DFT-r2SCAN run on Ta3In in P4/mmm finished: ρλ along the c-axis = 25.51 10⁻¹⁶ Ω m²
SevenNet-l3i5 (machine-learned potential) run on GeTiO4 in Cc finished: mean atomic volume = 22.0 Å^3/atom
DFT-r2SCAN run on GaAlP2 in I-42d finished: lattice parameter a = 5.466 angstrom, lattice parameter c = 10.94 angstrom, calculated density = 3.226 g/cm3, nearest-neighbor distance averaged over all atoms = 2.366 angstrom
TPSS run on TiTaW2 in F-43m finished: calculated band gap = 0.00 eV